Simulation summary

## Bi1 Ge1 Sb1 Se4 in R3m, no. 160
DFT (LDA) results
heat of formation: -0.1 eV atom⁻¹

## AgGaS2 in P-4m2
HSE06+D3(BJ) results
calculated Eg: 1.9 eV
observed: AgGaS2 (phase not stated): band gap 2.7 eV (direct)